Calculated properties

HSE06 predicts that the (100) face of tetragonal aluminum antimonide (space group P4_2/mnm) (11.2 Å slab) has a theoretical band gap E_g of 0.75 eV. In experiments on bulk AlSb (sphalerite, F-43m), the band gap is 1.6 eV (298 K).
HSE06 gives the (110) face of tetragonal W4Cr5 (space group I4/mmm) (12.6 Å slab) a theoretical band gap E_g of 0.00 eV.
r2SCAN gives the (001) face of orthorhombic AuAg (space group Pmma) (15.0 Å slab) a theoretical band gap E_g of 0.00 eV.
HSE06 predicts that the (11-20) surface of Lu2O2Se (space group P63/mmc) (5.6 Å film) has a theoretical band gap E_g of 2.96 eV.
PBEsol gives the (11-20) face of trigonal CsYSnCl6 (space group P312) (3.6 Å slab) a theoretical band gap E_g of 3.10 eV.
HSEsol gives the (100) face of triclinic CdGe2O5 (space group P-1) (9.7 Å slab) a theoretical band gap E_g of 3.35 eV.
PBEsol+DMFT predicts that tetragonal Sc2TiNbGe2 (space group P-4m2) has a theoretical band gap E_g of 0.00 eV.
HSE06 gives hexagonal NbZn3 (space group P-6m2) a theoretical band gap E_g of 0.00 eV.
rVV10 predicts that a sheet of Hf3V2S10 (space group C2/m) (1 layer) has a theoretical band gap E_g of 0.00 eV.
MGGAC gives the (100) face of tetragonal Co3Ga (space group I4/mmm) (7.2 Å slab) a theoretical band gap E_g of 0.00 eV.
PBEsol gives the (10-10) face of hexagonal Sc2Fe3Si (space group P6_3/mmc) (8.5 Å slab) a theoretical band gap E_g of 0.00 eV.
HSE06 predicts that the (110) surface of CoB (space group I41/amd) (6.2 Å film) has a theoretical band gap E_g of 0.00 eV. In the lab, bulk CoB (Pnma) shows a band gap of 0 eV (a metal, no gap).
LDA gives tetragonal rubidium silver bismuth chloride (space group I4/m) a theoretical band gap E_g of 2.05 eV.
HSE06 predicts that the (100) face of monoclinic CaIrB (space group C2/m) (7.0 Å slab) has a theoretical band gap E_g of 0.00 eV.
HSE06 predicts that monoclinic Cd2HgTe3 (space group Cc) has a theoretical band gap E_g of 0.95 eV.
r2SCAN+D3(BJ) gives a two-dimensional crystal of monoclinic ZrSnSe4 (space group P2_1/m) (number of layers: 1) a theoretical band gap E_g of 0.98 eV.